DFT results

Cu in Fm-3m, substitutional Mo-S pair (both on Cu sites), 108-atom host supercell; PBEsol on rescaled r2SCAN geometries (remark: not checked against measurements; the interaction reaches far, so further shells and periodic images may matter; only an order of magnitude, with no vibrational entropy); log₁₀ K_pair at 100 °C (dilute-limit equilibrium ratio of pair concentration to the product of isolated-solute concentrations, all per host atom) 5.7; log₁₀ K_pair at 400 °C (dilute-limit equilibrium ratio of pair concentration to the product of isolated-solute concentrations, all per host atom) 3.6
Al in Fm-3m, interstitial oxygen paired with off-centre substitutional sulfur on the aluminum site, 108-atom host supercell; r2SCAN (remark: not checked against measurements; may include binding to the vacancy beside S; only an order of magnitude, with no vibrational entropy); log₁₀ K_pair at 100 °C (dilute-limit equilibrium ratio of pair concentration to the product of isolated-solute concentrations, all per host atom) 5.0; log₁₀ K_pair at 400 °C (dilute-limit equilibrium ratio of pair concentration to the product of isolated-solute concentrations, all per host atom) 3.0
Ir in Fm-3m, complex of substitutional Al_Ir with off-centre O_Ir, 108-atom host supercell; RPBE on rescaled r2SCAN geometries (remark: not checked against measurements; may include binding to the vacancy beside O; only an order of magnitude, with no vibrational entropy); log₁₀ K_pair at 100 °C (dilute-limit equilibrium ratio of pair concentration to the product of isolated-solute concentrations, all per host atom) 12.2; log₁₀ K_pair at 400 °C (dilute-limit equilibrium ratio of pair concentration to the product of isolated-solute concentrations, all per host atom) 7.0